Formula  Space group  System  Method  Remark  Result
cleavage of hydrogen from surface-bound CH3C(O)CHCC, with CH2C(O)CHCC and H both staying adsorbed, on CoSi2(111) terminated by silicon  -  -  harmonic transition-state theory on RPBE//rev-vdW-DF2  -  log10 of the backward rate constant in s⁻¹ (300 °C, per site at unit coverages) 6.5
WC  P-6m2  Co on C's site, rich limits set by the pure elements or spontaneous vacancies, ignoring other compounds  RPBE on r2SCAN geometries  not checked against measurements  solution energy (W-rich, Co from bulk Co) 5.22 eV; solution energy (C-rich, Co from bulk Co) 5.62 eV
polar Pca2₁ phase of ZrO2 with 6.25 cat.% C  -  zero stress, single Zr30C2O64 SQS, single domain, axis 1 ∥ long axis, axis 3 ∥ P (fluorite reference)  r2SCAN meta-GGA  not checked against measurements  piezoelectric constant d33 -0.2 pm/V; piezoelectric constant d31 -3.9 pm/V; piezoelectric constant d32 -2.6 pm/V; piezoelectric constant d15 -3.6 pm/V; piezoelectric constant d24 7.6 pm/V; piezoelectric constant d33,f of a clamped film (along c) -2.10 pm/V
a-SiO2 with a surface OH coverage of 4.1 per nm²  -  reaction [C4H9O3P]H* + Hf(NMe2)4 → [C4H9O3P]Hf(NMe2)3* + HNMe2 (Hf(NMe2)4 = tetrakis(dimethylamido)hafnium) at a full inhibitor layer of butylphosphonic acid (bound by BuPO3H2 + OH* → PC4H10O3* + H2O; 3.4 per nm²), simulation cell cross-section 1.45 nm²  optB88-vdW//r2SCAN+rVV10  not checked against measurements; one patch of a glass that a learned potential made; the slab has a lower form; the top may be a constrained point on the way into the layer  transition-state energy (relative to the separated reactants) -0.82 eV
electron-impact fragmentation of NiI(NH2) gas into the cation Ni(NH2)⁺ and the atomic anion I⁻  -  -  B2GP-PLYP-D3(BJ)//ωB97X-D3(BJ)  not checked against measurements  thermochemical threshold energy at 0 K 7.20 eV
gas-phase abstraction Ir(EtCp)(chd) + H → Ir(cyclo[C(CH2CH2)CHCHCHCH])(chd) + H2  -  chd: 1,3-cyclohexadiene  ωB97X-D3(BJ)  -  Hirshfeld charge on the Ir in the first product 0.15 e; H-H distance (new bond in the second product) 0.76 Å; H-H Mayer bond order (new bond in the second product) 1.00
a-HfO2 with Ru(0001) top and bottom electrodes  -  O atom (bonded to 2 Hf at 1.96 to 2.03 Å with an angle of 112°; 4.9 Å into the amorphous HfO2 from the electrode's outer plane) in a stack  LAK ΔSCF on r2SCAN geometries  atoms' shifts narrowly missed their lab check; one small model of the interface; the stack has a lower, rebuilt form; the shift's zero is unsure by a few tenths of an eV  core-level O 1s binding-energy shift (relative to the mean line 3 to 5.5 Å from the metal in the amorphous HfO2) -0.90 eV
H2S on fluorinated monoclinic ZrO2(-111) with 18.0 F/nm²  -  intact molecule, surface coverage 0.75 nm^-2  r2SCAN+rVV10  the surface is metastable, as it has a lower form; a bond of the surface opens  shortest bond from adsorbate S to surface Zr 2.97 Å; largest change in S-H bond length on adsorption 0.005 Å
reaction Rh(acac)3* → Rh(CH3C(O)CHC(CH2)O)(acac)2* + H* on Rh(111) precovered with 15.9 Si per nm²  -  1.57 nm² cell, acac: acetylacetonate  rev-vdW-DF2  this method puts whole depositions too far uphill  reaction energy (each species adsorbed separately) -1.49 eV
OH⁺ formation by elimination of neutral GaO from gas-phase GaO(OH)⁺  -  -  ωB97M-V//ωB97X-D3(BJ)  not checked against measurements  dissociation energy at 0 K 6.78 eV
polar Pca2₁ phase of ZrO2 with 6.25 cat.% In and compensating vacancies on 1.56% of O sites  -  unstressed, one Zr30In2O63 SQS, uniform polarization inversion, polar → tetragonal → reversed polar  r2SCAN+rVV10  not checked against measurements  switching barrier 30.0 meV per formula unit; energy of the reversed state relative to the start, with the dopants left in place 0.7 meV per formula unit; spontaneous polarization (half the charge switched along c) 49.5 μC/cm²
single-layer GeSe with the SnS-type structure  -  zigzag strain: +2%, armchair axis: fixed, ions relaxed, initial structure: polar  HSE06 on r2SCAN+rVV10 geometries  not checked against measurements  valence band maximum relative to the vacuum above (at 0.78 of the way from Γ to X) -5.223 eV; conduction band minimum relative to the vacuum above (at 0.76 of the way from Γ to Y) -3.156 eV
AlN(0001) with every outermost Al atom capped, 75% by NH2 and 25% by NH3  -  reaction N-H* + SiMe2(NMe2)2 → N-SiMe2(NMe2)* + HNMe2 (SiMe2(NMe2)2 = bis(dimethylamino)dimethylsilane), at a gas pressure of 10 Pa, in a 1.00 nm² simulation cell  transition-state theory on ωB97M-V//r2SCAN+rVV10  not checked against measurements; includes a surface proton's move; the polar slab has an unscreened field  Arrhenius activation energy of desorption of the gaseous product (250 °C) 0.42 eV; log10 of the rate constant of desorption of the gaseous product in s⁻¹ (250 °C) 11.8
SiBrI⁻ formation by electron attachment to gas-phase SiClBrI with loss of a neutral chlorine atom  -  -  B2GP-PLYP-D3(BJ)//ωB97X-D3(BJ)  not checked against measurements  thermochemical threshold energy at 0 K 1.32 eV
gaseous Cu(NMe2)2⁺  -  singlet, cation of: bis(dimethylamido)copper  ωB97X-D3(BJ)  a ground state's spin is unsure  zero-point energy 4.395 eV
zinc oxide ZnO  -  vacancy on the Zn sublattice, direction-averaged, q = -2, n_def = 1e20 cm⁻³, carrier-phonon scattering not included  PBEsol (partly with r2SCAN force constants) + T-matrix and Boltzmann transport  the same calculation in r2SCAN missed its lab check on dopants that give free carriers; the defect's scattering is probably a little low; a lower structure may have been missed; this charge state may not be the stable one; rough, as an atom is too loosely held to be harmonic  lattice thermal conductivity at 300 K (free paths limited by boundaries to 20 nm) 7.46 W/(m K); lattice thermal conductivity at 300 K (free paths limited by boundaries to 100 nm) 11.7 W/(m K); lattice thermal conductivity at 300 K (free paths limited by boundaries to 1000 nm) 16.2 W/(m K)
initially bare anatase TiO2(101), after replacing 7.8 O per nm² by 2 F each  -  removal of one surface atom as TiF4(g), 1.16 nm² cell  r2SCAN+rVV10  not checked against measurements; a rebuilt layer, which a real surface needn't reach; an upper bound  removal energy (at the easiest site found, with any ligands taken from the surface) 1.57 eV
gaseous SbHBr  -  name: bromohydridoantimony  ωB97X-D3(BJ)  -  Sb-H distance 1.706 Å; Sb-Br distance 2.478 Å; Br-Sb-H angle 93 degrees
Os  P6_3/mmc  freestanding (0001) thin film (t = 1.51 nm), 7-layer slab at 300 K, current in the [1-100] direction  PBEsol + non-self-consistent spin-orbit coupling on rescaled r2SCAN geometries  not checked against measurements  ballistic conductance per width (Fermi level shifted by -0.2 eV) 24.7 G₀/nm; ballistic conductance per width (Fermi level shifted by -0.1 eV) 24.6 G₀/nm; ballistic conductance per width (Fermi level shifted by +0.1 eV) 26.4 G₀/nm; ballistic conductance per width (Fermi level shifted by +0.2 eV) 25.7 G₀/nm
clean copper (111) surface  -  reaction [C5HF6O2]* + HfCl4 → Cl* + [C5HF6O2]HfCl3* at a full inhibitor layer of hexafluoroacetylacetone (enol) (bound by Hhfac → C5HO2F6* + ½ H2; 2.7 per nm²), at a gas pressure of 10 Pa, in a 1.48 nm² simulation cell  transition-state theory on optB88-vdW//r2SCAN+rVV10  not checked against measurements; a higher saddle may lie on the way; a product has no bond to the surface, and might desorb; from a constrained structure, not a true saddle; the top may be a constrained point on the way into the layer; with estimated vibrations  log10 of the net rate per site in s⁻¹, ignoring competing reactions (150 °C) -1.4; log10 of the net rate per site in s⁻¹, ignoring competing reactions (250 °C) -1.0; log10 of the net rate per site in s⁻¹, ignoring competing reactions (350 °C) -1.0
4H-SiC  P63mc  O on C's site next to interstitial H, 4H polytype, charge 0, spin 1/2, on the quasi-cubic site of C, about C1 symmetry, nucleus: C with 4 Si at 1.88 to 1.89 Å, 4.66 Å from the atom with the most spin  r2SCAN on HSE06 geometries  this charge is never the stable one  net spin on the atom (in its Voronoi cell) 0.015 electrons
Ta(NMe2)5 adsorbed on Si(100)-(2×1), with one H on each dimer atom  -  intact molecule, surface coverage 0.85 nm^-2  RPBE-D3//r2SCAN+rVV10  not checked against measurements  adsorption energy (negative if bound) -0.73 eV
bare Ru(0001) versus α-cristobalite SiO2(101) with 4.9 single silanols per nm²  -  initial uptake of bis(ethylcyclopentadienyl)ruthenium after the inhibitor (dimethylamino)trimethylsilane (100 Pa; a full layer wherever it stays), precursor gas at 10 Pa  transition-state theory on rev-vdW-DF2//r2SCAN+rVV10 (no better than guessing on published processes)  this method missed its lab check on sticking probabilities; first steps on ideal surfaces, not a film's selectivity; this approach missed its lab check on selectivity; uptake on Ru(0001) is rough; uptake on hydroxylated cristobalite may be too high  log10 of the uptake rate on Ru(0001) over that on hydroxylated cristobalite (150 °C) 40.4; log10 of the uptake rate on Ru(0001) over that on hydroxylated cristobalite (250 °C) 32.9; log10 of the uptake rate on Ru(0001) over that on hydroxylated cristobalite (350 °C) 27.8
isolated Cu⁰–Y⁰ atom pair  -  different orbitals for different spins, lowest state found  scalar-relativistic r2SCAN  -  expectation value of S² (0.25 Å apart) 0.00; expectation value of S² (0.3 Å apart) 0.00; expectation value of S² (0.35 Å apart) 0.00; expectation value of S² (0.4 Å apart) 0.00; expectation value of S² (0.45 Å apart) 0.00; expectation value of S² (0.5 Å apart) 0.00